Simulation summary

* ordered Hf<sub>0.75</sub>Zr<sub>0.25</sub>Fe (P4/mmm): PBEsol mean atomic volume 15.0 Å³/atom
* Sn<sub>3</sub>Ge<sub>7</sub>Si<sub>2</sub> (C2), V<sub>Sn</sub><sup>0</sup> (next to 2 Ge and 2 Sn), 36 atoms per supercell: r2SCAN D(E) averaged from about 0.4 eV below to about 0.4 eV above E<sub>F</sub> 0.130 states/eV per atom
* cadmium tin phosphide chalcopyrite, Ti<sub>Sn</sub>, 1 in every 8 substituted: HSEsol+SOC calculated maximum bandgap in the neighbourhood of the Fermi energy 1.478 eV, calculated HOMO-LUMO energy gap ΔE<sub>HL</sub> 1.478 eV; vs measured: undoped CdSnP2 (chalcopyrite, I-42d): band gap 1.17 eV (direct, lowest interband transition A)
* Rh2Sn3 (P63/mmc), (11-20) surface, 8.3 Å film: HSE06 calculated VBM–CBM gap 0.00 eV